Calculations on a neutral Hf vacancy in Hf6Zr2N [Fm-3m] (36-atom cell, from the pure elements) with PET-OMAD-S (machine-learned potential) yield a ΔE_f of 2.59 eV.
Calculations on the neutral Te_In defect (next to 6 Te) in HgIn2Te2 [P-1, No. 2] (30-atom simulation cell, with respect to the elemental phases) with PBEsol yield a ΔE_f of 1.00 eV.